DFT results

## BaSbBr [P2_1/m]
r2SCAN+rVV10 results
average on-site force constant of Ba: 70 N/m
average on-site force constant of Sb: 78 N/m
average on-site force constant of Br: 43 N/m

## Mg6NiO8 [Fm-3m]
r2SCAN+U results
average on-site force constant of Mg: 193 N/m
average on-site force constant of Ni: 589 N/m
average on-site force constant of O: 223 N/m

## Au2Al [Pnma]
r²SCAN results
average on-site force constant of Au: 97 N/m
average on-site force constant of Al: 80 N/m

## Cs3AlO3 [P2_1/c]
r²SCAN results
average on-site force constant of Cs: 42 N/m
average on-site force constant of Al: 423 N/m
average on-site force constant of O: 164 N/m

## NbVP [Pnma]
r²SCAN results
average on-site force constant of Nb: 182 N/m
average on-site force constant of V: 222 N/m
average on-site force constant of P: 236 N/m

## Mn2FeGaO6 [P1]
r2SCAN+U results
average on-site force constant of Mn: 304 N/m
average on-site force constant of Fe: 227 N/m
average on-site force constant of Ga: 246 N/m
average on-site force constant of O: 198 N/m

## Ge3Sb4O12 [I-43d]
r²SCAN results
average on-site force constant of Ge: 563 N/m
average on-site force constant of Sb: 288 N/m
average on-site force constant of O: 239 N/m

## Y3CuSiSe7 [P63]
r²SCAN results
average on-site force constant of Y: 94 N/m
average on-site force constant of Cu: 95 N/m
average on-site force constant of Si: 250 N/m
average on-site force constant of Se: 122 N/m

## Ca3Te2S [P-3m1]
r2SCAN+rVV10 results
average on-site force constant of Ca: 72 N/m
average on-site force constant of Te: 85 N/m
average on-site force constant of S: 68 N/m

## Ca3BiTe [Cmce]
r2SCAN+rVV10 results
average on-site force constant of Ca: 58 N/m
average on-site force constant of Bi: 64 N/m
average on-site force constant of Te: 75 N/m

## InRuO4 [P21/c]
r²SCAN results
average on-site force constant of In: 254 N/m
average on-site force constant of Ru: 496 N/m
average on-site force constant of O: 213 N/m

## In2BiSb [I-42d]
r2SCAN+rVV10 results
average on-site force constant of In: 103 N/m
average on-site force constant of Bi: 118 N/m
average on-site force constant of Sb: 124 N/m